Simulation summary

We ran finite-field PBEsol on those unreacted Ge-H bonds that were held in place (4 per cell) around the step Ge-H* + Hf(NMe2)4 → Ge-Hf(NMe2)3* + HNMe2 on Ge(100)-(2×1), with one H on each dimer atom (1.3 nm² cell) (remark: not checked against measurements; each bond is taken as a local mode) and found that its total IR intensity of their stretching modes before the reaction step (electric field normal to the surface) is 102 km/mol.
When Ta–O bond scission in aqueous TaO(OH)₂-OTaO(OH)₂, a molecular model of Ta₂O₅, by H2O with the aid of NH₃ (3 additional explicit water molecules, 1 M etchant, hydrolysis) is calculated with ωB97M-V/SMD//B3LYP-D4 (remark: this method missed its lab check; rough, as its top isn't a saddle; the metal has fewer neighbors than in many solids, so may react far more easily than its film; the metal may hold too few waters; ωB97M-V's barriers on metals are below measured ones; forms with a further bridge, which can be much lower, were left out), the effective activation Gibbs energy at 25 °C (maximum rise above the lowest preceding minimum, reactants included) is 66.2 kJ mol⁻¹ and the log10 of the reaction rate per bond in 1/s from the Eyring equation at 25 °C with 1 M etchant is 1.2.
We ran r2SCAN+rVV10 on a single Co adatom on Fe(100) (remark: this method missed its lab check on metal adatoms) and found that its E_b of the adatom relative to the free atom (negative = bound) is -4.429 eV.
When a substitutional Ce impurity at the Hf site in ordered Hf₀.₅Zr₀.₅O₂ in P1̄ (ordered alloy) is calculated with G0W0 from r2SCAN + r2SCAN relaxation energies (remark: less sure for a partly filled d or f shell; the host's gap may be too narrow; not converged with the cell's size; not checked against measurements), the transition level ε(0/-) measured from the VBM is 3.62 eV.
When H interstitial in 4:1:1 (In:Sn:Zn) amorphous In-Sn-Zn oxide (mean value over the sites) is calculated with r2SCAN + transition-state theory (remark: a learned potential made the glass; not checked against measurements; leaves out hops that are too fast for the theory, which lowers the mean), the lg(k/s⁻¹) of the lowest-barrier H⁺ hop to a different O at 400 °C, charge state +1 is 9.1.
We ran RPBE on rescaled r2SCAN geometries on the Mn-Mn pair (Mn on Ru's site) in elemental ruthenium in P6₃/mmc (supercell size: 96 sites) (remark: not checked against measurements; the functionals find different magnetic states; only an order of magnitude, with no vibrational entropy) and found that its common logarithm of the equilibrium pair formation constant at 100 °C (pairs over the product of unbound solutes, each normalised per host atom, at infinite dilution) is 1.6 and its common logarithm of the equilibrium pair formation constant at 400 °C (pairs over the product of unbound solutes, each normalised per host atom, at infinite dilution) is 1.4.
When the reaction O-H* + O-Mg(C5H5)* → (O)2Mg* + CpH (later ligand exchange; following O-H* + MgCp2 → O-Mg(C5H5)* + CpH; the grafted Mg is bonded to two O and one OH of the surface) on hydroxylated monoclinic-phase HfO₂(001) at 7.6 bridging OH per nm² (calculated in a cell of 1.06 square nanometers) is calculated with rev-vdW-DF2//r2SCAN+rVV10 (remark: r2SCAN+rVV10 missed its lab check on barriers; the path ends above the lowest product, and the step's own rise may be far lower), the overall energy barrier including desorption (largest rise from any state to a subsequent one) is 2.21 eV.
When Ni(cyclo[CCHCHCHCH])(NO) adsorbed on Ni-terminated δ-Ni2Si(100) (axes b < a < c) precovered with 15.3 Si per nm² (1.05 nm² of surface per periodic cell) is calculated with rev-vdW-DF2 (remark: this method missed its lab check on clean surfaces; the surface itself rearranges; an adsorbed state may be short-lived), the formation energy relative to Ni(s), CH₄(g), NH₃(g), H₂O(g) and H₂(g) is 6.68 eV.
We ran r2SCAN+rVV10 on rev-vdW-DF2 geometries on an ordered monolayer of the alcohol C10H5F17O (R-OH → RO* + H*, R = 1H,1H,2H,2H-perfluorodecyl, H* on a surface anion) on bare tetragonal SrTiO3(001), TiO2-ended (3.3 molecules per nm², 1 per cell) (remark: this kind of calculation missed its lab check; such changes were mostly too negative) and found that its work function shift ΔΦ on coating (vacuum-level step, excluding band bending) is 0.60 eV.
When an antiparallel bilayer of H-WTe2 on SnS2 in AbC AcA stacking (sites lettered from the bottom, anions in capitals, strained to a common lattice) is calculated with DFT (LDA) (remark: not checked against measurements), the VBM relative to the vacuum level above is -5.090 eV and the conduction band minimum relative to the top vacuum level is -4.830 eV.
We ran DFT-HSE06 on the As–H complex (As_N–Hᵢ) in wurtzite gallium mononitride in P6₃mc (charge 0, spin 1/2, about Cs symmetry, nucleus: Ga with 1 H at 1.82 Å and 3 N at 1.96 to 1.97 Å, with the most spin) (remark: this charge is never the stable one; the isotropic part lacks core polarization) and found that its Fermi contact term for ⁶⁹Ga is 2355 MHz and its anisotropic part (A∥ − a_iso)/2 of the ⁶⁹Ga hyperfine interaction is 100 MHz.
We ran r2SCAN+rVV10+SOC on Ni adsorbed on free-standing single-layer 2H-WSe₂ with 2% biaxial compressive strain (remark: such values missed their lab check) and found that its transition level ε(+/0) measured from the VBM is -0.35 eV, its transition level ε(+/0) measured down from the CBM is 1.77 eV and its absolute (+1/0) transition level (vacuum level = 0) is -5.38 eV.
We ran LAK on r2SCAN geometries on an O atom (bonded to 1 In and 3 Zn; 3.51 Å from the defect) at an O vacancy (charge +2; the missing O was bonded to 4 Zn; nearest metals Zn at 1.9 Å, Zn at 1.9 Å, Zn at 2.1 Å, Zn at 2.3 Å and Zn at 3.4 Å) in indium zinc oxide (amorphous, 1 In per 5 Zn) (remark: such values missed their lab check; a learned potential made the glass; includes a lasting rearrangement of the glass) and found that its C_Q(¹⁷O) is -3.32 MHz.
When the etch step (*NH)2(*O)SiF + HF(g) + H2O(g) → (*NH)2SiF2 + *OH + H2O(g) (HF breaking the Si-O back bond, with H2O as the proton's relay; NH in place of two of the site's O neighbours) on α-cristobalite SiO₂ cut along the (101) plane and hydroxylated to 4.9 Q³ Si–OH groups per nm² (computational cell spanning 1.63 nm² in the surface plane) is calculated with r2SCAN+rVV10, the ZPE(TS) − ZPE(adsorbed reactant) is 0.00 eV, the zero-point energy correction to the TS energy with respect to the isolated reactants is 0.19 eV, the ZPE contribution to E_coads of both molecules before reaction is 0.18 eV and the ZPE(separated products) − ZPE(separated reactants) is 0.09 eV.
We ran DD-RSH-CAM on a substitutional Ti impurity at the Al site in ordered Ga₀.₇₅Al₀.₂₅P in P4̄3m (ordered alloy) (remark: this method missed its lab check) and found that its highest stable defect charge state is 1 e and its minimum stable charge state is -1 e.
When Au on Ce's site in ceria (CeO2) in Fm-3m (with the pure elements as reservoirs) is calculated with DFT-HSE06 (remark: a hybrid suits this metal reservoir poorly; not checked against measurements), the formation energy (E_F = E_g/2) is 13.02 eV, the equilibrium charge state for a mid-gap Fermi level is -1 e, the defect formation energy at the valence band maximum (q = +1) is 12.77 eV and the defect formation energy at the valence band maximum (q = -1) is 14.83 eV.
When interstitial H in amorphous In-W-Zn oxide (In:W:Zn = 3:1:2) (charge -1, with H bonded to In at 1.73 Å, and 2.46 Å from the nearest O) is calculated with DFT-r2SCAN (remark: a learned potential made the glass; this method's wavenumbers just missed their lab check), the frequency of the highest harmonic H mode is 1796 cm^-1 and the Bader charge of H is -0.39 e.
We ran DFT-r2SCAN on interstitial C next to interstitial H in C in Fd-3m (charge 0, Cs symmetry, atom: the defect's H, with 1 C as neighbours) and found that its highest single-atom vibrational wavenumber with all other atoms frozen is 3682 cm^-1, its second-highest vibrational wavenumber from the single-atom partial Hessian (all other atoms frozen) is 1780 cm^-1 and its ν̃_E (softest axis, all other atoms fixed) is 1691 cm^-1.
When the gas-phase protolysis TaH3Cp2 + HBr → TaH2Cp2Br + H2 is calculated with ωB97X-D3(BJ), the length of the newly formed Ta–Br bond in the first product is 2.66 Å, the Mayer bond order between the newly bonded Ta and Br atoms in the first product is 0.82, the Hirshfeld partial charge on the Ta atom of the first product is 0.33 e, the new H-H bond length (product 2) is 0.76 Å and the Mayer bond order between the two newly bonded H atoms of the second product is 1.00.
When CH₃CH₂CH₂CH₃ adsorbed on the Al/Ru-terminated RuAl(110) surface is calculated with rev-vdW-DF2 (remark: this method missed its lab check on binding energies), the harmonic Gibbs free energy of adsorption at 10 Pa and 200 °C is 0.47 eV, the harmonic Gibbs free energy of adsorption at 10 Pa and 300 °C is 0.70 eV and the harmonic Gibbs free energy of adsorption at 10 Pa and 400 °C is 0.93 eV.
When Si₃Ge:S (P-4m2, [S] = 7.5×10²⁰ cm⁻³, 2.08% of Si sites) (ordered alloy, periodic neutral dopants, 2Si+2Ge neighbor site, undoped r2SCAN lattice parameters, site sym. mm2, w/o SOC) is calculated with LAK on r2SCAN geometries (remark: not checked against measurements; another form is close in energy, and other methods may prefer it; its carriers are neither clearly free nor bound), the separation above the conduction band edge of the valley at 0.33 of the way from Γ to Z, undoped host is 0.156 eV.
When a Zn atom (bonded to 5 O; 3.59 Å from the defect) at an O vacancy with one H 4.2 Å away (charge -1; as H on metal; the missing O was bonded to 2 In and 2 Zn; the metals nearest to the vacant site are In at 1.6 Å, Zn at 2.0 Å, Zn at 2.5 Å, In at 3.1 Å and Zn at 3.3 Å) in indium zinc oxide (amorphous, 1 In per 2 Zn) is calculated with HSE06 on r2SCAN geometries (remark: such values missed their lab check; a learned potential made the glass; it may ionize in a larger cell; metals trap two of the electrons, and in HSE06 such forms are almost never as stable as charge +1), the ⁶⁷Zn quadrupolar coupling constant C_Q is -17.4 MHz.
We ran r2SCAN ΔSCF on r2SCAN+rVV10 geometries on a surface O atom (bonded to H and In, and to Al of the adsorbate; 0.3 Å above the adsorbate-free surface's top heavy atom) beside the adsorbed product of the step O-AlEt2* + H2O → O-AlEt(OH)* + C2H6 (earlier: AlEt3 monomer binds at O-H and loses Et as C2H6) on non-crystalline InGaZnO₄ carrying 6.9 OH per nm² of surface (adsorbed at an areal density of 0.86/nm²) (remark: its lab check passed, but had no case like this; one small patch, and a learned potential made the glass; the surface is metastable, as it has a lower form; the product may have lower forms) and found that its O 1s binding energy (referenced to the vacuum level of the adsorbate-free surface, calibrated to one measured line) is 536.95 eV, its oxygen 1s core-electron binding energy shift (ΔCEBE) from the same level in the substrate is 2.41 eV, its initial-state O 1s chemical shift referenced to the substrate signal is 0.63 eV and its final-state contribution to the O 1s core-level shift relative to the substrate peak is 1.78 eV.
When Pd_5/θ-TaN(0001):NH (1 ML, on the next N sites) (before reaction with the surface) is calculated with DFT-PBEsol (remark: the same calculation in r2SCAN+rVV10 missed its lab check; a lower flat form between the capping groups may have been missed; an idealized termination), the energy difference between heaped or upright and flat-lying structures (former minus latter) is -1.74 eV.
We ran ωB97M-V/SMD//B3LYP-D4 on the seventh transition state in the aqueous cleavage of the Si-N bond of Si(NH2)2F-N(SiH3)2 (a cluster model of silicon nitride) by water (helped by NH3) (3 further explicit waters, etchant at 1 mol/L, associative path; at this point: H transfer) and found that its Wiberg bond order between the central Si and the leaving N is 0.39, its central Si atomic charge (IAO) is 1.79 e and its IAO charge on the leaving N is -1.09 e.
We ran DD-PBE0 on HSE06 geometries on the Mg–Mg complex (Mg_Al–Mg_Al) in wurtzite aluminium nitride in P6₃mc (charge -1, spin 1/2, about Cs symmetry, nucleus: Mg with 4 N at 1.99 to 2.14 Å, part of the defect, 2.14 Å from the atom with the most spin) and found that its ²⁵Mg NQCC is 16.5 MHz and its atomic spin population (Voronoi partitioning) is 0.021 electrons.
We ran RPBE//rev-vdW-DF2 on the reaction Ir(cod)(Cp)* → Ir(cyclo[CCHCHCHCH])(cod)* + H* on Ir(211) precovered with 5.5 H per nm² (1.82 nm² cell, cod: 1,5-cyclooctadiene) (remark: the barrier may be far too high, as the path may not begin at the reactant's lowest pose) and found that its energy of the activated complex relative to the reactant in the gas phase is 1.12 eV.
When an O atom (bonded to 3 In and 1 Zn; 3.53 Å from the defect) at interstitial H (charge -1; as H on metal; nearest metals Zn at 1.6 Å, In at 1.9 Å, Ga at 2.8 Å, In at 2.9 Å and Ga at 3.0 Å) in amorphous oxide with a metal composition of In:Ga:Zn = 4:1:1 is calculated with DFT-r2SCAN (remark: not checked against measurements; a learned potential made the glass; usually not the lowest form at this charge; includes a lasting rearrangement of the glass; without the cell's charged background, about 0.2 eV higher per unit of positive charge; with the core hole its sign may differ), the O 1s XPS binding energy shift (initial-state approximation) referenced to the mean of all O sites in the defect-free film is 0.31 eV and the ΔE_B(O 1s, initial state) with respect to the same site in the defect-free cell is 0.11 eV.
We ran r2SCAN+rVV10 with HSE06 band edges on a substitutional Sb impurity at the Cd site in sphalerite-type cadmium(II) telluride (remark: a charge may not be stable; spin-orbit coupling matters here, and is left out) and found that its transition level ε(2+/+) measured from the VBM is 0.04 eV and its transition level ε(2+/+) measured down from the CBM is 1.54 eV.
We ran ωB97M-V//ωB97X-D3(BJ) on the gas-phase dissociation Zr(NMe2)3(OSiH3)⁻ → Zr(NMe2)2(OSiH3)⁻ + NMe2 (remark: not checked against measurements; the ion is at best metastable) and found that its energy change on dissociation at 0 K is 3.17 eV.
We ran HSE06 on r2SCAN geometries on an O atom (bonded to 2 In and 2 Ga; to 1 In and 2 Ga without the defect; 3.94 Å from the defect) at an O vacancy (charge +2; the missing O was bonded to 1 In and 2 Ga; nearest metals In at 2.2 Å, Ga at 2.4 Å, Ga at 2.8 Å, In at 2.9 Å and In at 3.4 Å) in indium gallium oxide (amorphous, 1 In per 1 Ga) (remark: such values missed their lab check; a learned potential made the glass; includes a lasting rearrangement of the glass; the sign means little, as η is near 1) and found that its C_Q(¹⁷O) is -2.23 MHz.
When a neutral N atom on Si's site in Cl-covered Si(110) (1.25 nm² cell) is calculated with r2SCAN+rVV10 (remark: this method missed its lab check; includes a rearrangement of the surface; includes the strain of a crowded layer), the segregation energy from the 6th to the 2nd atomic layer, negative if favorable is -0.74 eV, the ΔE_seg from layer 6 to layer 3, negative when the atom prefers layer 3 is -0.15 eV and the fourth-layer segregation energy, referenced to the sixth layer, negative if favourable is -0.07 eV.